Computed values

| compound | space group | case | theory | result |
|---|---|---|---|---|
| Co2 Mo3 Ru10 Ta1 | I4/mmm | pressure: 5 GPa | r²SCAN | a 5.367 Å; unit-cell edge length c 15.04 Å; density 12.24 g/cm³; average nearest-neighbor distance 2.630 Å; shortest Ru–neighbor distance in the first coordination shell 2.611 Å; longest Ru–neighbour distance in the first coordination sphere 2.738 Å |
| Ge1 Ni1 Zr1 | P4/nmm | pressure: 5 GPa | r²SCAN | a 3.798 Å; unit-cell edge length c 6.370 Å; density 8.045 g/cm³; average nearest-neighbor distance 2.532 Å; shortest Ge–neighbor distance in the first coordination shell 2.427 Å; longest Ge–neighbour distance in the first coordination sphere 2.788 Å |
| Au1 Mo2 | I4/mmm | - | r²SCAN | a 2.679 Å; unit-cell edge length c 13.48 Å; density 13.35 g/cm³; average nearest-neighbor distance 2.679 Å; shortest Au–neighbor distance in the first coordination shell 2.679 Å; longest Au–neighbour distance in the first coordination sphere 2.936 Å |
| Hg6 Mg2 Sr1 | Immm | - | GGA-PBEsol | a 3.673 Å; length of lattice vector b 8.261 Å; unit-cell edge length c 14.13 Å; density 10.37 g/cm³; average nearest-neighbor distance 2.908 Å |